Calculated properties

According to rev-vdW-DF2, NO adsorbed on Ni/Si-terminated NiSi(010) (axes b < a < c) has a shortest N–Si bond length between adsorbate and surface of 1.76 Å, a shortest N–Ni bond length between adsorbate and surface of 1.88 Å, a shortest O–Si bond length between adsorbate and surface of 1.70 Å and a d(N–O) in the adsorbate of 1.45 Å. At the rev-vdW-DF2 level, CH3C(CH2)NCCH3 on Si-terminated CoSi2(111) shows a shortest N–Si bond length between adsorbate and surface of 1.83 Å, a shortest C–Co bond length between adsorbate and surface of 1.93 Å, a maximum C-C bond length within the adsorbate of 1.50 Å and a maximum C–N bond distance in the adsorbate of 1.44 Å. According to rev-vdW-DF2, iPr-amd adsorbed on Si-terminated NiSi2(111) (iPr-amd: N,N'-diisopropylacetamidinate) has a shortest N–Si bond length between adsorbate and surface of 1.87 Å, a maximum C-C bond length within the adsorbate of 1.53 Å and a maximum C–N bond distance in the adsorbate of 1.51 Å. According to r2SCAN+rVV10, SiMe3(NHSiMe3) adsorbed on dried amorphous SiO2, with strained, exposed Si and 1.4 free OH per nm² (undissociated, 0.69 molecules/nm²) (remark: one small patch, and a learned potential made the glass; the surface is metastable, as it has a lower form) has a shortest bond from adsorbate N to surface Si of 1.91 Å, a largest change in Si-N bond length on adsorption of 0.127 Å, a largest change in Si-C bond length on adsorption of -0.019 Å and a largest change in N-H bond length on adsorption of 0.016 Å. At the rev-vdW-DF2 level, SiCl2N(CH3)2 on the Si-terminated (111) surface of C54-phase TiSi2 shows a shortest N–Si bond length between adsorbate and surface of 1.98 Å, a shortest Si–Ti bond length between adsorbate and surface of 2.55 Å, a shortest adsorbate-surface Si-Si bond length of 2.77 Å, a maximum C–N bond distance in the adsorbate of 1.49 Å, a d(N–Si) in the adsorbate of 1.92 Å and a maximum Si–Cl bond distance in the adsorbate of 2.12 Å.